## NbS₂ (R3̄m), biaxially strained by +1.2% in the (0001) plane
HSE06+D3(BJ) results
DOS within ~0.2 eV of EF: 0.561 states/eV per atom
Fermi-surface average of vF: 4.943 10⁵ m/s

## SrMgSi₄ (P6/mmm)
hybrid DFT (HSE06) results
DOS within ~0.2 eV of EF: 0.351 states/eV per atom

## MnAl₂ (P4/mmm)
DFT (r2SCAN) results
DOS within ~0.2 eV of EF: 0.438 states/eV per atom
Fermi-surface average of vF: 5.073 10⁵ m/s
spin polarization near the Fermi level: -25.64 %
largest atomic spin magnetic moment: 2.232 μB

## IrB (Cmcm), biaxially strained by +3% in the (010) plane
WC results
DOS within ~0.2 eV of EF: 0.111 states/eV per atom

## ZrWSe₂Te₂ (P3̄m1)
DFT (LDA) results
DOS within ~0.2 eV of EF: 0.495 states/eV per atom

## AgCuAu₂Sn₂ (Immm), -1% uniaxial strain parallel to [100]
DFT-PBEsol results
DOS within ~0.2 eV of EF: 0.334 states/eV per atom
strain energy per atom: 0.307 meV/atom
uniaxial stress (+ tensile, − compressive): -0.368 GPa

## CoCu2Al3 (P-3m1)
DFT (r2SCAN) results
DOS within ~0.2 eV of EF: 0.283 states/eV per atom

## CuIn₂Bi (R3m)
OFR2 results
DOS within ~0.2 eV of EF: 0.446 states/eV per atom
Fermi-surface average of vF: 8.805 10⁵ m/s

## CrGa₂ (P6/mmm)
OFR2 results
DOS within ~0.2 eV of EF: 0.515 states/eV per atom
Fermi-surface average of vF: 4.640 10⁵ m/s
spin polarization near the Fermi level: 24.54 %
largest atomic spin magnetic moment: 3.153 μB

## Al2Zr2Se3S3 (Pm), on the lattice of Sc2Zr2Se3S3
DFT (r2SCAN) results
DOS within ~0.2 eV of EF: 0.344 states/eV per atom
Hill-averaged shear modulus GH: 27.26 GPa
E_VRH: 64.49 GPa
ν_VRH: 0.183
polycrystalline P-wave velocity: 4.147 km/s
shear sound speed (polycrystalline): 2.584 km/s

## Y4FeZn3 (P4/mmm)
hybrid DFT (HSE06) results
remark: doubtful: the cell isn't fully relaxed
DOS within ~0.2 eV of EF: 0.594 states/eV per atom
spin polarization near the Fermi level: -4.23 %
largest atomic spin magnetic moment: 2.858 μB

## MoCu₅ (P6̄2m), with the lattice vectors of MoPd₅
DFT-PBEsol results
DOS within ~0.2 eV of EF: 0.664 states/eV per atom
Hill-averaged shear modulus GH: 32.79 GPa
E_VRH: 83.14 GPa
elastic constant C11: 98.96 GPa
elastic constant C12: 43.24 GPa
elastic constant C13: 29.08 GPa